Calculated properties

BaSrSi12 in Amm2 by LDA -> calculated band gap 0.0 eV
BAlP2 in R3m, (11-20) surface, 3.5 Å film by PBE+D3 -> ionization potential 5.7 eV